Relaxed structures from a DFT study of Y on Ga's site in InGaAs2 (P-4m2)

They can include metastable forms and reference structures, such as a clean host or a free molecule. Learned potentials proposed many of the starting structures, and made any amorphous part.

A periodic cell (As128Ga63In64Y), relaxed in HSE06:
256
Lattice="-16.6389 0 11.8529 16.6389 0 11.8529 0 16.6389 -11.8529" pbc="T T T"
As 0 14.548 -10.253
As 2.079 16.4 -7.404
In -0.006 12.467 -5.924
In -4.168 16.636 -5.928
In -0.034 16.595 -5.891
In 4.193 16.595 -5.891
As -0.001 6.238 -4.325
As -4.162 10.399 -4.332
As -0.003 10.39 -4.326
As 4.161 10.39 -4.326
As -8.311 14.549 -4.342
As -0.02 14.527 -4.302
As 4.179 14.527 -4.302
As -4.162 14.556 -4.332
As 8.32 14.556 -4.332
Ga 2.079 6.238 -2.954
Ga -6.24 10.399 -2.963
Ga -2.084 10.397 -2.961
Ga 2.079 10.396 -2.961
Ga 6.243 10.397 -2.961
Ga -6.238 14.555 -2.965
Ga 2.079 14.554 -2.959
Ga 10.396 14.555 -2.965
Ga -2.095 14.544 -2.947
Ga 6.253 14.544 -2.947
As -2.083 8.321 -1.595
As 2.079 8.319 -1.59
As -6.241 12.478 -1.594
As -2.09 12.47 -1.584
As 2.079 12.476 -1.592
As 6.249 12.47 -1.584
As -10.369 16.619 -1.624
As -6.231 16.636 -1.6
As 10.39 16.636 -1.6
In -0.045 4.194 -0.035
In -8.314 8.323 0.008
In -4.161 8.32 0.001
In -0.004 8.327 0.001
In 4.162 8.327 0.002
In 8.32 8.32 0.001
In -12.477 12.472 0.002
In -8.319 12.478 0.001
In -4.167 12.475 0.008
In -0.004 12.484 -0.001
In 4.162 12.484 -0.001
In 8.325 12.475 0.008
In 12.477 12.478 0.001
In -12.436 16.606 -0.035
In -8.308 16.634 -0.003
In 12.466 16.634 -0.003
As -0.238 2.08 1.478
As -4.251 2.08 1.585
As -8.323 6.238 1.595
As -4.164 6.24 1.595
As 8.322 6.24 1.595
As 0 6.251 1.6
As 4.158 6.251 1.6
As -12.48 10.389 1.594
As -8.32 10.402 1.599
As -4.161 10.397 1.599
As -0.001 10.41 1.594
As 4.159 10.41 1.594
As 8.319 10.397 1.599
As 12.478 10.402 1.599
As -12.481 14.548 1.6
As -8.317 14.558 1.595
As -4.157 14.56 1.595
As 0 14.565 1.593
As 4.158 14.565 1.593
As 8.316 14.56 1.595
As 12.475 14.558 1.595
Ga -2.199 2.08 2.948
Y 2.079 2.078 2.963
Ga -6.245 6.237 2.963
Ga -2.084 6.243 2.963
Ga 6.243 6.243 2.963
Ga 2.079 6.358 2.979
Ga -10.402 10.395 2.964
Ga -6.24 10.399 2.963
Ga -2.078 10.404 2.964
Ga 6.237 10.404 2.964
Ga 10.399 10.399 2.963
Ga 2.079 10.455 2.96
Ga -14.56 14.441 2.979
Ga -10.396 14.555 2.963
Ga -6.236 14.561 2.963
Ga -2.077 14.562 2.963
Ga 2.079 14.58 2.962
Ga 6.236 14.562 2.963
Ga 10.394 14.561 2.963
Ga 14.555 14.555 2.963
As -2.092 0.001 4.327
As -6.251 4.16 4.332
As -2.092 4.158 4.327
As 6.25 4.158 4.327
As -10.401 8.316 4.331
As -6.238 8.32 4.327
As -2.082 8.323 4.331
As 6.24 8.323 4.331
As 10.396 8.32 4.327
As 2.079 8.409 4.342
As -14.56 12.389 4.342
As -10.399 12.476 4.331
As -6.243 12.479 4.327
As -2.079 12.482 4.332
As 2.079 12.515 4.336
As 6.238 12.482 4.332
As 10.401 12.479 4.327
As 14.557 12.475 4.331
As 2.079 4.396 4.447
In -12.481 4.159 5.933
In -8.325 4.163 5.928
In -4.168 4.163 5.925
In 8.326 4.163 5.925
In 12.484 4.163 5.928
In -12.479 8.313 5.929
In -8.316 8.326 5.919
In -4.161 8.32 5.926
In -0.006 8.332 5.929
In 4.164 8.332 5.929
In 8.319 8.32 5.926
In 12.474 8.326 5.918
In 16.637 8.313 5.929
In -12.475 12.467 5.929
In -8.32 12.478 5.926
In -4.165 12.473 5.918
In -0.002 12.486 5.929
In 4.16 12.486 5.929
In 8.323 12.473 5.919
In 12.478 12.478 5.926
In -8.313 16.636 5.925
In -4.155 16.636 5.928
In 8.313 16.636 5.928
In -0.034 4.204 5.961
In 4.192 4.203 5.961
As -12.481 2.08 7.529
As -8.317 2.08 7.518
As -4.161 2.08 7.516
As 0.001 2.08 7.506
As 4.157 2.08 7.506
As 8.319 2.08 7.516
As 12.475 2.08 7.518
As -12.48 6.238 7.528
As -8.311 6.249 7.511
As -4.162 6.242 7.521
As 8.32 6.242 7.521
As 12.469 6.249 7.511
As -8.319 10.4 7.521
As -4.162 10.399 7.521
As -0.003 10.408 7.527
As 4.161 10.408 7.527
As 8.32 10.399 7.521
As -4.17 14.549 7.511
As -0.001 14.561 7.528
As 4.159 14.561 7.528
As -0.02 6.271 7.551
As 4.179 6.271 7.551
Ga -14.56 2.08 8.9
Ga -10.395 2.08 8.886
Ga -6.237 2.08 8.888
Ga -2.079 2.08 8.881
Ga 2.079 2.08 8.879
Ga 6.237 2.08 8.881
Ga 10.395 2.08 8.888
Ga 14.553 2.08 8.886
Ga -6.238 6.243 8.888
Ga 2.079 6.245 8.894
Ga 10.396 6.243 8.888
Ga -10.385 6.254 8.873
Ga -2.095 6.254 8.906
Ga 6.253 6.254 8.906
Ga 14.543 6.254 8.873
Ga -6.24 10.399 8.89
Ga -2.084 10.401 8.891
Ga 2.079 10.403 8.892
Ga 6.243 10.401 8.892
Ga -2.096 14.544 8.873
Ga 6.254 14.544 8.873
Ga 2.079 14.561 8.899
As -10.368 4.179 10.229
As 14.526 4.179 10.229
As -2.112 16.619 10.229
As -2.079 0 10.252
As 2.079 0.001 10.25
As 6.237 0 10.252
As -14.56 4.158 10.274
As -6.231 4.162 10.253
As -2.079 4.16 10.252
As 2.079 4.158 10.251
As 6.237 4.16 10.252
As 10.39 4.162 10.253
As -10.397 8.321 10.258
As -6.241 8.321 10.259
As -2.09 8.329 10.268
As 2.079 8.323 10.261
As 6.249 8.328 10.269
As 10.399 8.321 10.259
As -6.24 12.478 10.259
As -2.083 12.477 10.258
As 2.079 12.479 10.263
As 6.241 12.477 10.258
In 0 0.001 11.847
In 4.158 0.001 11.847
In -12.436 4.193 11.818
In 0 4.158 11.847
In 4.158 4.158 11.847
In -0.044 16.606 11.818
In -4.154 -0.001 11.85
In 8.312 -0.001 11.85
In -8.308 4.165 11.85
In -4.154 4.16 11.85
In 8.312 4.16 11.85
In 12.466 4.164 11.85
In -4.167 8.324 11.861
In -0.004 8.314 11.852
In 4.162 8.314 11.852
In -0.004 12.472 11.854
As -12.243 2.08 13.332
As -8.23 2.08 13.438
As -4.125 2.08 13.444
As 0.009 2.08 13.443
As 4.149 2.08 13.443
As 8.283 2.08 13.444
As -4.157 6.238 13.448
As 0 6.234 13.446
As 4.158 6.234 13.446
As -0.001 10.389 13.447
Ga -10.282 2.08 14.801
Ga -6.184 2.08 14.819
Ga -2.059 2.08 14.818
Ga 2.079 2.08 14.816
Ga 6.217 2.08 14.818
Ga 10.342 2.08 14.819
Ga -6.236 6.237 14.816
Ga -2.077 6.236 14.816
Ga 2.079 6.218 14.815
Ga 6.236 6.236 14.816
Ga 2.079 10.343 14.813
Ga -2.078 10.395 14.817
As -10.389 0.001 16.18
As -6.23 0 16.185
As -2.075 0.001 16.187
As 2.079 0.01 16.189
As 6.233 0.001 16.187
As 10.388 0 16.185
As 2.079 4.15 16.189
As -6.23 4.16 16.185
As -2.075 4.158 16.187
As 6.233 4.159 16.187
As -2.079 8.316 16.184
As 2.079 8.284 16.189
In 0.001 0 17.786
In 4.158 0.001 17.786
In 0.001 4.159 17.786
As 0 2.08 19.382
As 2.079 0.002 22.127

A periodic cell (As128Ga63In64Y), relaxed in DD-r2SCAN (8% exact exchange):
256
Lattice="-16.578 0 11.8196 16.578 0 11.8196 0 16.578 -11.8196" pbc="T T T"
As 0.001 14.493 -10.22
As 2.072 16.335 -7.385
In -4.146 12.432 -5.91
In -0.005 12.421 -5.907
In -0.035 16.533 -5.874
In 4.179 16.533 -5.874
In -4.153 16.575 -5.911
As -0.001 6.215 -4.309
As -4.146 10.362 -4.316
As -0.003 10.352 -4.31
As 4.146 10.352 -4.31
As -8.28 14.495 -4.326
As -4.147 14.503 -4.316
As -0.021 14.474 -4.285
As 4.164 14.474 -4.285
As 8.29 14.503 -4.316
Ga -6.217 10.361 -2.955
Ga -2.077 10.359 -2.953
Ga 2.072 10.357 -2.953
Ga 6.22 10.359 -2.953
Ga -6.215 14.502 -2.957
Ga 2.072 14.5 -2.951
Ga 2.072 6.215 -2.945
Ga -2.088 14.49 -2.938
Ga 6.231 14.49 -2.938
As -2.076 8.291 -1.593
As 2.072 8.289 -1.588
As -6.218 12.432 -1.593
As -2.083 12.424 -1.583
As 2.072 12.43 -1.591
As 6.226 12.424 -1.583
As -10.33 16.558 -1.624
As -6.208 16.575 -1.599
As 10.352 16.575 -1.599
In -0.045 4.179 -0.035
In -8.283 8.293 0.009
In -4.146 8.289 0.001
In -0.004 8.297 0.002
In 4.147 8.297 0.002
In 8.289 8.289 0.001
In -12.431 12.426 0.002
In -8.289 12.433 0.001
In -4.152 12.429 0.009
In -0.004 12.439 -0.001
In 4.147 12.439 -0.001
In 8.295 12.429 0.009
In 12.432 12.433 0.001
In -12.389 16.543 -0.035
In -8.277 16.573 -0.003
In 12.42 16.573 -0.003
As -0.243 2.072 1.476
As -4.239 2.072 1.584
As -8.293 6.215 1.594
As -4.149 6.217 1.595
As 0.001 6.229 1.6
As 4.143 6.229 1.6
As 8.292 6.217 1.595
As -12.434 10.35 1.593
As -8.289 10.364 1.599
As -4.145 10.359 1.599
As -0.001 10.372 1.593
As 4.144 10.372 1.593
As 8.289 10.359 1.599
As 12.433 10.364 1.599
As -12.435 14.493 1.6
As -8.286 14.505 1.595
As -4.142 14.507 1.594
As 0.001 14.512 1.592
As 4.143 14.512 1.592
As 8.285 14.507 1.594
As 12.429 14.505 1.595
Ga -2.194 2.072 2.938
Y 2.072 2.072 2.955
Ga -6.222 6.214 2.955
Ga -2.077 6.22 2.955
Ga 6.22 6.221 2.955
Ga 2.072 6.338 2.972
Ga -10.364 10.357 2.956
Ga -6.217 10.361 2.955
Ga -2.07 10.366 2.956
Ga 2.072 10.42 2.952
Ga 6.214 10.366 2.956
Ga 10.361 10.361 2.955
Ga -14.506 14.384 2.972
Ga -10.358 14.502 2.955
Ga -6.213 14.508 2.955
Ga -2.069 14.509 2.955
Ga 2.072 14.528 2.954
Ga 6.213 14.509 2.955
Ga 10.356 14.508 2.955
Ga 14.501 14.502 2.955
As -2.085 0.001 4.31
As -6.228 4.145 4.317
As -2.085 4.143 4.31
As 6.228 4.143 4.31
As -10.363 8.286 4.316
As -6.215 8.289 4.311
As -2.073 8.293 4.315
As 6.217 8.293 4.315
As 10.358 8.289 4.311
As 2.072 8.383 4.326
As -14.506 12.339 4.326
As -10.361 12.43 4.315
As -6.22 12.433 4.311
As -2.071 12.437 4.316
As 6.215 12.437 4.316
As 10.363 12.433 4.311
As 14.504 12.43 4.315
As 2.072 12.471 4.32
As 2.072 4.387 4.434
In -12.436 4.144 5.917
In -8.295 4.148 5.912
In -4.153 4.148 5.908
In 8.296 4.148 5.909
In 12.439 4.148 5.912
In -0.035 4.189 5.945
In 4.178 4.189 5.945
In -12.433 8.282 5.913
In -8.285 8.296 5.902
In -4.146 8.29 5.909
In -0.005 8.302 5.913
In 4.149 8.302 5.913
In 8.289 8.29 5.909
In 12.429 8.296 5.902
In 16.577 8.282 5.913
In -12.429 12.421 5.913
In -8.289 12.433 5.909
In -4.149 12.427 5.902
In -0.001 12.44 5.913
In 4.145 12.44 5.913
In 8.293 12.427 5.902
In -8.282 16.575 5.909
In -4.139 16.575 5.912
In 8.283 16.575 5.912
As -12.435 2.072 7.512
As -8.286 2.072 7.501
As -4.145 2.072 7.499
As 0.001 2.072 7.488
As 4.142 2.072 7.488
As 8.289 2.072 7.499
As 12.429 2.072 7.501
As -12.434 6.215 7.511
As -8.28 6.227 7.493
As -4.147 6.219 7.504
As -0.021 6.249 7.534
As 4.164 6.249 7.534
As 8.29 6.219 7.504
As 12.423 6.227 7.493
As -8.288 10.362 7.503
As -4.146 10.361 7.503
As -0.003 10.37 7.509
As 4.146 10.37 7.509
As 8.29 10.361 7.503
As -4.155 14.495 7.493
As -0.001 14.508 7.511
As 4.144 14.508 7.511
Ga -10.346 6.232 8.848
Ga 14.49 6.232 8.848
Ga -2.088 14.491 8.848
Ga 6.231 14.49 8.848
Ga -14.506 2.072 8.876
Ga -10.356 2.072 8.861
Ga -6.214 2.072 8.863
Ga -2.071 2.072 8.856
Ga 2.072 2.072 8.854
Ga 6.214 2.072 8.856
Ga 10.357 2.072 8.863
Ga 14.5 2.072 8.861
Ga -6.215 6.221 8.863
Ga -2.088 6.232 8.882
Ga 2.072 6.222 8.869
Ga 6.231 6.232 8.882
Ga 10.358 6.22 8.863
Ga -6.217 10.361 8.865
Ga -2.077 10.364 8.867
Ga 2.072 10.365 8.867
Ga 6.22 10.363 8.867
Ga -6.22 14.502 8.863
Ga 2.072 14.508 8.874
As -2.071 0 10.219
As 2.072 0.001 10.218
As 6.214 0 10.219
As -14.506 4.143 10.242
As -6.208 4.147 10.22
As -2.071 4.145 10.219
As 2.072 4.143 10.218
As 6.214 4.145 10.219
As 10.352 4.147 10.22
As -10.33 4.165 10.196
As 14.473 4.165 10.196
As -10.359 8.291 10.226
As -6.218 8.29 10.227
As -2.083 8.298 10.237
As 2.072 8.293 10.229
As 6.226 8.298 10.237
As 10.361 8.29 10.227
As -6.217 12.432 10.227
As -2.076 12.432 10.226
As 2.072 12.433 10.231
As 6.219 12.432 10.226
As -2.105 16.558 10.196
In -4.138 -0.001 11.817
In 0 0.002 11.813
In 4.143 0.002 11.813
In 8.282 -0.001 11.817
In -8.277 4.149 11.817
In -4.138 4.145 11.817
In 0 4.143 11.813
In 4.143 4.143 11.813
In 8.282 4.145 11.817
In 12.42 4.149 11.817
In -12.389 4.179 11.785
In -4.152 8.293 11.828
In -0.004 8.283 11.818
In 4.147 8.283 11.818
In -0.004 12.426 11.821
In -0.045 16.543 11.785
As -12.192 2.072 13.295
As -8.196 2.072 13.404
As -4.108 2.072 13.41
As 0.01 2.072 13.409
As 4.134 2.072 13.409
As 8.251 2.072 13.41
As -4.142 6.215 13.414
As 0.001 6.21 13.412
As 4.143 6.21 13.412
As -0.001 10.35 13.413
Ga -10.24 2.072 14.758
Ga -6.158 2.072 14.778
Ga -2.05 2.072 14.776
Ga 2.072 2.072 14.775
Ga 6.194 2.072 14.776
Ga 10.302 2.072 14.778
Ga -6.213 6.214 14.774
Ga -2.069 6.213 14.775
Ga 2.072 6.194 14.773
Ga 6.213 6.213 14.775
Ga 2.072 10.302 14.771
Ga -2.07 10.357 14.775
As -10.35 0.001 16.13
As -6.206 0 16.137
As -2.066 0.001 16.138
As 2.072 0.01 16.141
As 6.21 0.001 16.138
As 10.35 0 16.137
As -6.206 4.145 16.137
As -2.066 4.143 16.138
As 2.072 4.134 16.141
As 6.21 4.143 16.138
As -2.071 8.286 16.135
As 2.072 8.251 16.14
In 0.001 0 17.736
In 4.142 0 17.736
In 0.001 4.144 17.736
As 0.001 2.072 19.332
As 2.072 0.002 22.062

A periodic cell (As128Ga63In64Y), relaxed in r2SCAN:
256
Lattice="-16.6121 0 11.8449 16.6121 0 11.8449 0 16.6121 -11.8449" pbc="T T T"
As 0.001 14.524 -10.24
As 2.076 16.371 -7.403
In -0.005 12.447 -5.919
In -4.154 12.458 -5.923
In -4.161 16.609 -5.924
In -0.035 16.568 -5.888
In 4.186 16.568 -5.888
As -0.001 6.228 -4.317
As -4.155 10.383 -4.325
As -0.003 10.374 -4.319
As 4.155 10.374 -4.318
As -8.297 14.525 -4.334
As -4.155 14.533 -4.324
As -0.021 14.504 -4.294
As 4.173 14.504 -4.294
As 8.307 14.533 -4.324
Ga 2.076 6.227 -2.952
Ga -6.23 10.383 -2.961
Ga -2.081 10.38 -2.959
Ga 2.076 10.379 -2.959
Ga 6.233 10.38 -2.959
Ga -6.228 14.532 -2.963
Ga 2.076 14.53 -2.957
Ga 10.38 14.532 -2.963
Ga -2.092 14.52 -2.944
Ga 6.244 14.52 -2.944
As -2.08 8.308 -1.598
As 2.076 8.306 -1.593
As -2.087 12.45 -1.587
As 6.239 12.45 -1.587
As -6.23 12.458 -1.597
As 2.076 12.456 -1.595
As -10.351 16.592 -1.628
As -6.221 16.61 -1.603
As 10.373 16.61 -1.604
In -0.045 4.187 -0.035
In -8.3 8.31 0.009
In -4.154 8.307 0.001
In -0.004 8.313 0.002
In 4.156 8.313 0.002
In 8.306 8.307 0.001
In -12.456 12.452 0.002
In -8.306 12.458 0.001
In -4.16 12.455 0.009
In -0.004 12.465 -0.001
In 4.155 12.465 -0.001
In 8.312 12.455 0.009
In 12.458 12.459 0.001
In -12.415 16.578 -0.034
In -8.294 16.607 -0.003
In 12.446 16.607 -0.003
As -0.241 2.077 1.482
As -4.248 2.077 1.588
As -8.31 6.228 1.599
As -4.157 6.23 1.599
As 0.001 6.241 1.604
As 4.151 6.241 1.604
As 8.309 6.23 1.599
As -12.459 10.372 1.598
As -8.306 10.385 1.603
As -4.154 10.38 1.603
As -0.001 10.393 1.598
As 4.153 10.393 1.598
As 8.306 10.38 1.603
As 12.458 10.385 1.604
As -12.461 14.524 1.604
As -8.303 14.535 1.599
As -4.15 14.537 1.599
As 0.001 14.542 1.596
As 4.151 14.542 1.596
As 8.302 14.537 1.599
As 12.455 14.535 1.599
Ga -2.199 2.077 2.944
Y 2.076 2.076 2.961
Ga -6.235 6.227 2.961
Ga -2.081 6.233 2.961
Ga 6.233 6.233 2.961
Ga 2.076 6.351 2.979
Ga -10.386 10.378 2.962
Ga -6.23 10.382 2.961
Ga -2.075 10.387 2.962
Ga 2.076 10.441 2.958
Ga 6.226 10.387 2.962
Ga 10.382 10.383 2.961
Ga -14.536 14.414 2.979
Ga -10.379 14.532 2.962
Ga -6.226 14.538 2.961
Ga -2.074 14.539 2.961
Ga 6.226 14.539 2.961
Ga 10.377 14.538 2.961
Ga 14.531 14.532 2.961
Ga 2.076 14.558 2.96
As -2.089 0.002 4.318
As -6.241 4.153 4.325
As -2.089 4.151 4.319
As 6.241 4.151 4.319
As -10.384 8.303 4.324
As -6.227 8.306 4.319
As -2.078 8.309 4.324
As 6.23 8.31 4.324
As 10.379 8.306 4.319
As 2.076 8.4 4.335
As -14.536 12.365 4.335
As -10.382 12.456 4.324
As -6.233 12.459 4.319
As -2.076 12.462 4.324
As 2.076 12.496 4.328
As 6.228 12.462 4.324
As 10.385 12.459 4.319
As 14.534 12.456 4.324
As 2.076 4.394 4.441
In -12.461 4.153 5.929
In -8.312 4.156 5.924
In -4.161 4.156 5.921
In 8.313 4.156 5.921
In 12.464 4.156 5.924
In -12.459 8.299 5.925
In -8.302 8.313 5.914
In -4.154 8.307 5.922
In -0.006 8.318 5.926
In 4.157 8.318 5.926
In 8.306 8.307 5.922
In 12.454 8.313 5.914
In 16.611 8.299 5.925
In -12.455 12.447 5.926
In -8.306 12.458 5.922
In -4.158 12.452 5.914
In -0.001 12.466 5.925
In 4.153 12.466 5.925
In 8.31 12.452 5.914
In -8.299 16.609 5.921
In -4.148 16.609 5.924
In 8.3 16.609 5.924
In -0.035 4.197 5.957
In 4.186 4.197 5.957
As -12.461 2.076 7.529
As -8.303 2.076 7.518
As -4.154 2.076 7.516
As 0.001 2.076 7.505
As 4.15 2.076 7.505
As 8.306 2.076 7.516
As 12.455 2.076 7.518
As -12.459 6.228 7.528
As -8.297 6.24 7.51
As -4.155 6.232 7.521
As 8.307 6.232 7.521
As 12.449 6.24 7.51
As -8.305 10.383 7.52
As -4.155 10.382 7.52
As -0.003 10.391 7.527
As 4.155 10.391 7.527
As 8.307 10.382 7.52
As -4.163 14.525 7.51
As -0.001 14.537 7.528
As 4.153 14.537 7.528
As -0.021 6.261 7.551
As 4.173 6.261 7.551
Ga -14.536 2.076 8.894
Ga -10.378 2.076 8.88
Ga -6.226 2.076 8.882
Ga -2.075 2.076 8.875
Ga 2.076 2.076 8.873
Ga 6.227 2.076 8.874
Ga 10.378 2.076 8.882
Ga 14.53 2.076 8.88
Ga -10.368 6.245 8.867
Ga -6.228 6.233 8.882
Ga -2.092 6.245 8.901
Ga 2.076 6.235 8.888
Ga 6.244 6.245 8.901
Ga 10.38 6.233 8.882
Ga 14.52 6.245 8.867
Ga -6.23 10.382 8.884
Ga -2.081 10.385 8.886
Ga 2.076 10.386 8.886
Ga 6.233 10.385 8.886
Ga -2.092 14.52 8.867
Ga 2.076 14.538 8.893
Ga 6.244 14.52 8.867
As -2.075 0 10.24
As 2.076 0.001 10.239
As 6.227 0 10.24
As -10.351 4.173 10.217
As -6.221 4.155 10.241
As -2.075 4.153 10.24
As 2.076 4.152 10.239
As 6.227 4.153 10.24
As 10.373 4.155 10.241
As 14.503 4.173 10.216
As -10.381 8.308 10.247
As -6.231 8.307 10.248
As 2.076 8.309 10.25
As 10.382 8.307 10.247
As -6.23 12.458 10.247
As -2.08 12.457 10.247
As 6.232 12.457 10.247
As -2.109 16.592 10.216
As -14.536 4.151 10.263
As -2.087 8.315 10.258
As 6.239 8.316 10.257
As 2.076 12.459 10.252
In -4.147 -0.001 11.843
In 0 0.001 11.839
In 4.152 0.001 11.839
In 8.299 -0.001 11.842
In -12.415 4.187 11.81
In -8.294 4.158 11.842
In -4.147 4.154 11.843
In 0 4.152 11.839
In 4.152 4.152 11.839
In 8.299 4.154 11.842
In 12.446 4.158 11.842
In -0.004 8.3 11.844
In 4.156 8.3 11.843
In -0.004 12.452 11.847
In -0.045 16.578 11.81
In -4.16 8.31 11.854
As -12.219 2.077 13.327
As -8.213 2.076 13.433
As -4.116 2.076 13.44
As 0.01 2.076 13.439
As 4.142 2.076 13.439
As 8.268 2.077 13.439
As -4.15 6.228 13.444
As 0.001 6.223 13.441
As 4.151 6.223 13.441
As -0.001 10.372 13.443
Ga -10.262 2.076 14.789
Ga -6.171 2.076 14.81
Ga -2.055 2.076 14.808
Ga 2.076 2.076 14.806
Ga 6.207 2.076 14.808
Ga 10.323 2.077 14.81
Ga -6.226 6.227 14.806
Ga -2.074 6.226 14.806
Ga 2.076 6.207 14.805
Ga 6.226 6.226 14.806
Ga 2.076 10.324 14.803
Ga -2.075 10.378 14.807
As -10.371 0.002 16.163
As -6.219 0 16.17
As -2.071 0.001 16.171
As 2.076 0.01 16.174
As 6.223 0.001 16.171
As 10.371 0 16.17
As 2.076 4.143 16.174
As -6.219 4.153 16.17
As -2.071 4.152 16.171
As 6.223 4.152 16.171
As -2.076 8.303 16.169
As 2.076 8.269 16.173
In 0.001 0 17.774
In 4.151 0 17.774
In 0.001 4.153 17.774
As 0.001 2.076 19.374
As 2.076 0.002 22.108
